Simulation summary

CsFeInF6 (space group C2) / r²SCAN+U / b-axis electron effective mass: 0.59 m₀ / electron effective mass along a: 0.60 m₀ / electron effective mass me* along the c direction: 0.75 m₀
C13H10BrNO2 (space group P-1) / r²SCAN+rVV10 / effective mass of electrons at an angle of 13° to the crystallographic b axis: 5.5 m₀ / electron effective mass in a direction tilted 15 degrees from the c axis: 27 m₀ / me* at 10° from the (100) plane normal: 46 m₀
Ba2MgS3 (space group Pnma) / r²SCAN+rVV10 / b-axis electron effective mass: 0.37 m₀ / electron effective mass along a: 0.77 m₀ / electron effective mass me* along the c direction: 0.86 m₀
C7H5FN2S (space group P21/c) / r²SCAN+rVV10 / electron effective mass me* along the c direction: 11 m₀ / b-axis electron effective mass: 20 m₀
K2RuBr6 (space group C2/m) / r²SCAN+rVV10 / electron effective mass in a direction tilted 15 degrees from the c axis: 6.8 m₀ / b-axis electron effective mass: 11 m₀ / me* at 15° from the (100) plane normal: 12 m₀
Fr2KNiF6 (space group I4/mmm) / r²SCAN+U / me* (∥ ab): 4.5 m₀
Ga3AlN4 (space group Pm) / r2SCAN meta-GGA / electron effective mass at 10° from the a axis: 0.22 m₀ / b-axis electron effective mass: 0.23 m₀ / me* at 10° from the ab-plane normal: 0.24 m₀
LiSr2C3H (space group P4/mbm) / r2SCAN meta-GGA / me* (∥ ab): 1.1 m₀ / electron effective mass me* along the c direction: 0.67 m₀
Co2PdRhO6 (space group R3) / r²SCAN+U / me* (∥ ab): 2.5 m₀ / electron effective mass me* along the c direction: 6.9 m₀
NiPtF6 (space group R-3) / r²SCAN+U / me* (∥ ab): 5.6 m₀ / electron effective mass me* along the c direction: 3.4 m₀
C8H14N2O9 (space group P21) / r²SCAN+rVV10 / me* at 33° from the (100) plane normal: 4.2 m₀ / b-axis electron effective mass: 6.7 m₀ / effective mass mn* for electrons 10° away from [10−1]: 11 m₀
C8H18Br4Si2 (space group P-1) / r²SCAN+rVV10 / effective mass mn* for electrons 2° away from [101]: 0.38 m₀ / effective mass mn* for electrons 13° away from [10−1]: 3.0 m₀ / effective mass of electrons (6° from the normal to the a–c plane): 11 m₀